ZrTaNbN (P2_1/m, #11), 2 + 2 superlattice / r2SCAN / reflectance at 589 nm: 56.55 % / refractive index at 589 nm: 2.558 / k (589 nm): 3.300 / refractive index at 193 nm: 1.672 / k (193 nm): 2.473
Ni2Au (P-3m1) / LDA / magnetization M: 0.35 μB per atom